Calculated properties

Q: What does r²SCAN give for tetragonal strontium dicarbide (space group I4/mmm, no. 139) (under biaxial strain of +1.2% in the (110) plane)?
A: The strain energy is 2.376 meV atom⁻¹ and the average of the two in-plane principal stresses (tension taken as positive) is 1.677 GPa.

Task: estimate the r²SCAN result for trigonal TiSi2C3 (space group P3m1, no. 156) (under biaxial strain of -0.5% in the (10-10) plane).
Answer: strain energy 0.863 meV atom⁻¹ and average of the two in-plane principal stresses (tension taken as positive) -2.352 GPa

Task: estimate the optPBE-vdW result for spinel magnesium orthosilicate (under biaxial strain of -1.2% in the (001) plane).
Answer: strain energy 3.381 meV atom⁻¹ and average of the two in-plane principal stresses (tension taken as positive) -4.486 GPa

Q: What does EAM (force field) give for trigonal Ta2TiCo9 (space group P-3m1, no. 164) (under biaxial strain of -3% in the (0001) plane)?
A: The strain energy is 28.79 meV atom⁻¹ and the average of the two in-plane principal stresses (tension taken as positive) is -13.19 GPa.

Task: estimate the HSE03 result for rhombohedral ordered SnS0.4Se0.4Te0.2 (space group R3m, no. 160) (under biaxial strain of -2.4% in the (10-10) plane) (remark: doubtful: the cell's symmetry or starting geometry may have kept it from a lower structure).
Answer: strain energy 7.208 meV atom⁻¹ and average of the two in-plane principal stresses (tension taken as positive) -1.158 GPa

Task: estimate the N12 result for ScInS2 (space group P63/mmc) (-4.5% biaxial strain in the (0001) plane, other dimensions held).
Answer: strain energy 37.60 meV atom⁻¹ and average of the two in-plane principal stresses (tension taken as positive) -6.575 GPa

Q: What does GFN1-xTB (tight binding) give for hexagonal titanium (space group P6/mmm, no. 191) (+2.4% strain applied along the [1-100] axis)?
A: The strain energy is 5.576 meV atom⁻¹ and the uniaxial stress (+ tensile, − compressive) is 3.231 GPa.

Q: What does PBEsol give for rhombohedral IGZO (space group R3m, no. 160) (uniaxial ε_[0001] = +2%, ε_⊥ = 0)?
A: The strain energy is 3.653 meV atom⁻¹ and the uniaxial stress (+ tensile, − compressive) is 4.943 GPa.

Task: estimate the MACE-MPA-0 (machine-learned potential) result for La2MnCoSi6 (space group Amm2) (-0.75% biaxial strain in the (001) plane).
Answer: strain energy 1.086 meV atom⁻¹ and average of the two in-plane principal stresses (tension taken as positive) -1.364 GPa

Q: What does MACE-MPA-0 (machine-learned potential) give for hexagonal Ni3Sn (space group P63/mmc, no. 194) (-1.2% strain applied along the [1-100] axis)?
A: The strain energy is 1.029 meV atom⁻¹ and the uniaxial stress (+ tensile, − compressive) is -2.139 GPa.

Task: estimate the PET-MAD-S 1.6 (machine-learned potential) result for gamma-triphosphorus pentanitride (space group Imm2, no. 44) (-1% strain applied along the [100] axis).
Answer: strain energy 2.469 meV atom⁻¹ and uniaxial stress (+ tensile, − compressive) -8.527 GPa

Task: estimate the vdW-DF3-opt2 result for orthorhombic hafnium dioxide (space group Pca21, no. 29) (-1.5% strain applied along the [001] axis).
Answer: strain energy 2.791 meV atom⁻¹ and uniaxial stress (+ tensile, − compressive) -4.878 GPa

Q: What does r²SCAN give for MgSO4 (space group I-4) (+0.5% uniaxial strain along [001])?
A: The strain energy is 0.001 meV atom⁻¹ and the uniaxial stress (+ tensile, − compressive) is 0.084 GPa.

Q: What does PET-OMAD-S (machine-learned potential) give for monoclinic ordered SrGaAlTe0.5S3.5 (space group Cm, no. 8) (+2.4% strain applied along the [100] axis)?
A: The strain energy is 1.938 meV atom⁻¹ and the uniaxial stress (+ tensile, − compressive) is 1.060 GPa.

Task: estimate the PBEsol result for tetragonal ordered In2As0.5P0.5Bi (space group I-4, no. 82) (under biaxial strain of -0.75% in the (001) plane).
Answer: strain energy 0.662 meV atom⁻¹ and average of the two in-plane principal stresses (tension taken as positive) -0.447 GPa

Task: estimate the mBEEF result for tetragonal GaAl2P2As (space group I-4m2, no. 119) (under biaxial strain of +3% in the (001) plane).
Answer: strain energy 16.00 meV atom⁻¹ and average of the two in-plane principal stresses (tension taken as positive) 3.777 GPa